{"compound": "La₈YIn₂", "space_group": "Immm", "method": "r²SCAN", "electrons per atom (filled shells, In 5s)": 1.2, "band centre from the Fermi level (filled shells, In 5s) [eV]": -5.41, "electrons per atom (filled shells, In 5p)": 2.1, "band centre from the Fermi level (filled shells, In 5p) [eV]": -1.45}